| formula | space group | case | functional | remark | classical e⁻ capture barrier (CCD curve crossing, q_initial = +1) [eV] | Marcus-theory energy barrier to electron capture, initial charge +1 [eV] | Marcus hole-capture barrier, q = 0 [eV] |
|---|---|---|---|---|---|---|---|
| alpha-quartz silicon(IV) oxide | P3_221, trigonal | complex formed by Ge substituting for Si and an interstitial Na atom, net spin 0 μB at charge +1 and 1 μB at charge 0, in a metastable form at charge 0 | HSE06 | one charge is never the lowest (negative U); the carrier changes its orbital on the way; from an extrapolated curve; such barriers missed their lab check, and real ones can be far lower | 0.06 | 0.06 | 1.26 |